{"formula": "Co substituting for Si at the coincidence interface of B20 CoSi(001) with TiN(001)", "case": "antisite areal density 1/0.77 nm⁻², 4:9 coincidence-site supercell, twisted by 0°, with -2.4% and -2.4% strain on TiN", "xc": "RPBE", "remark": "not checked against measurements; an idealized interface, with no sites tried inside the TiN; the interface was relaxed in a higher electronic state", "minimum segregation energy over all sites, relative to a substitutional site in bulk CoSi (negative if bound) [eV]": -1.06}